Calculated properties

r2SCAN+rVV10 run on RuCp2 adsorbed on β-Si3N4(0001) with 6.0 OH and 6.0 NH per nm², associative (non-dissociative) adsorption at 0.67 nm⁻² (remark: the surface is metastable, as it has a lower form) finished: minimum nonbonded Ru(ads)···H(surf) distance = 2.51 Å, largest change in ruthenium-carbon bond length on adsorption = 0.028 Å
r2SCAN+rVV10 run on (2,4-dimethylpentadienyl)(ethylcyclopentadienyl)ruthenium adsorbed on amorphous SiO2 with 2.1 OSiMe3 and 2.1 OH per nm², associative (non-dissociative) adsorption at 0.69 nm⁻² (remark: distant slab atoms move, so it may depend on the cell's size; one small patch, and a learned potential made the glass; the surface is metastable, as it has a lower form) finished: minimum nonbonded Ru(ads)···H(surf) distance = 2.75 Å, largest change in ruthenium-carbon bond length on adsorption = -0.073 Å, maximum change in C–C bond length upon adsorption = -0.013 Å
r2SCAN+rVV10 run on tricarbonyl(2,3-dimethylbutadiene)ruthenium adsorbed on Si(100)-(2×1), with one H on each dimer atom, associative (non-dissociative) adsorption at 0.85 nm⁻² finished: minimum nonbonded Ru(ads)···H(surf) distance = 3.14 Å
r2SCAN+rVV10 run on Ru(EtCp)2 adsorbed on Ge(100)-(2×1), with one H on each dimer atom, associative (non-dissociative) adsorption at 0.78 nm⁻² finished: minimum nonbonded Ru(ads)···H(surf) distance = 3.17 Å, largest change in ruthenium-carbon bond length on adsorption = 0.014 Å